r2SCAN+rVV10 gives clean p(2×2) Si(100) with tilted (buckled) surface dimers and adsorbed BCl₃ (coverage 0.85 per nm², reacted: split into BCl2 (on Si) and Cl (on Si), 1 B-Cl bond opened) (remark: this method missed its lab check; other products may be lower) a reactive adsorption energy from the gas (negative if exothermic) of -2.37 eV.

HISS + transition-state theory with a kT/h prefactor predicts that a Si dangling bond back-bonded to three C atoms near the Al₂O₃/4H-SiC(0001) interface (0.8 Å into the 4H-SiC from interface 1, the Si face, (0001), of 4H-SiC against Al2O3, total charge 0, reaction: Si-H → bare Si + H in a nearby bond) (remark: one path at one site in one model; the bonds that change differ from those named; the same calculation in HSE06 missed its lab check) has a base-10 logarithm of the zero-point-corrected forward rate in s⁻¹ at 125 °C of -43.9, a base-10 logarithm of the zero-point-corrected forward rate in s⁻¹ at 400 °C of -20.5, a decadic logarithm of the ZPVE-corrected rate constant of the reverse reaction in s⁻¹ at 125 °C of 7.8 and a decadic logarithm of the ZPVE-corrected rate constant of the reverse reaction in s⁻¹ at 400 °C of 10.1.